Simulation summary

B2 nickel monoaluminide, (110) surface plane, 14.2 Å film; DFT-LDA (remark: doubtful: it includes the strain energy of another functional's geometry); surface energy σ 2.02 J/m²